Q: What does r²SCAN+rVV10 give for a Br-on-As substitution in cubic ordered AlSb0.75As0.25 [P-43m] (atomically ordered alloy)?
A: The QTAIM charge of the Br atom with the defect in the +2 charge state is -0.85 e and the QTAIM charge of the Br atom with the defect in the +1 charge state is -0.87 e.